{"compound": "orthorhombic KPaVO4", "space_group": "Imma", "method": "r²SCAN+U shifted to the HSE06 gap", "refractive index along the a axis at 589 nm": 1.94, "nb(589 nm)": 2.11, "nc(589 nm)": 2.11}
{"compound": "trigonal Bi4GeTe6S", "space_group": "P-3m1", "method": "r²SCAN+rVV10 shifted to the HSE06 gap", "ordinary refractive index at 589 nm": 6.20, "nc(589 nm)": 8.24}
{"compound": "rhombohedral Cs4MgCl6", "space_group": "R-3c", "method": "r²SCAN + SOC", "hole-band spin splitting [meV]": 0.00, "linear-in-k valence-band spin-splitting parameter [eV Å]": 0.00, "conduction-electron spin splitting [meV]": 0.00, "spin-splitting coefficient α for conduction electrons [eV Å]": 0.00}
{"compound": "rhombohedral Ga2AlCrO6", "space_group": "R3", "method": "r²SCAN+U", "incompressibility [GPa]": 239}
{"compound": "hexagonal Y3Mg3ZnGa2", "space_group": "P-62m", "method": "r2SCAN meta-GGA", "mean atoms-in-molecules (AIM) basin volume for Y [Å³]": 18.3, "mean atoms-in-molecules (AIM) basin volume for Mg [Å³]": 8.5, "mean atoms-in-molecules (AIM) basin volume for Zn [Å³]": 43.3, "mean atoms-in-molecules (AIM) basin volume for Ga [Å³]": 39.2}
{"compound": "monoclinic Pt5Ag6", "space_group": "C2/m", "method": "r2SCAN meta-GGA", "Pt 5d orbital occupancy per atom": 9.1, "barycentre of the filled part of the Pt 5d band referenced to the Fermi energy [eV]": -2.71, "Ag 4d orbital occupancy per atom": 9.8, "barycentre of the filled part of the Ag 4d band referenced to the Fermi energy [eV]": -4.47}
{"compound": "rhombohedral Sr4RhO6", "space_group": "R-3c", "method": "r2SCAN meta-GGA", "basal-plane hole effective mass [m₀]": 2.3, "mh* along c [m₀]": 3.3}
{"compound": "monoclinic Rb2Tl2Te3", "space_group": "C2/m", "method": "HSE06 hybrid DFT", "calculated smallest direct gap [eV]": 0.21, "bandgap calculated with spin–orbit coupling (SOC) [eV]": 0.13, "calculated lowest direct bandgap including spin-orbit interaction [eV]": 0.16}
{"compound": "hexagonal CePuCl6", "space_group": "P-6", "method": "r²SCAN+U", "net magnetization [T]": 0.34}
{"compound": "K4NaCuO2Se", "space_group": "P4/mmm", "method": "r²SCAN+rVV10 shifted to the HSE06 gap", "ordinary refractive index at 589 nm": 1.82, "nc(589 nm)": 1.85}
{"compound": "rhombohedral Ti2Ta2NbC5", "space_group": "R3m", "method": "r2SCAN meta-GGA", "closest Ti–C contact distance [angstrom]": 2.18, "closest Ta–C contact distance [angstrom]": 2.21, "closest Nb–C contact distance [angstrom]": 2.22}
{"compound": "orthorhombic Cs4LiPu3O12", "space_group": "Fmm2", "method": "r2SCAN meta-GGA", "energy above the convex hull [meV/atom]": 35, "cohesive energy of the solid [eV atom⁻¹]": 4.84, "calculated density [g/cm³]": 6.97, "SOC-corrected formation energy [eV atom⁻¹]": -2.495}